LDA predicts that BaCaHfTiO6 (I-4) (at 5 GPa) has a unit-cell parameter a of 5.497 angstrom, a unit cell dimension c of 7.989 angstrom, a crystal density of 6.874 g/cm3, an average nearest-neighbor distance ⟨d_NN⟩ of 2.070 angstrom, a d_min(Ti–first shell) of 1.938 angstrom and a maximum distance from Ti to its first-shell neighbors of 1.951 angstrom. PBEsol gives La2ScInO6 (P21/c) a unit-cell parameter a of 5.668 angstrom, a b of 5.853 angstrom, a unit cell dimension c of 9.907 angstrom, a crystal density of 6.571 g/cm3, an average nearest-neighbor distance ⟨d_NN⟩ of 2.154 angstrom and a conventional unit cell angle β of 124.9 deg.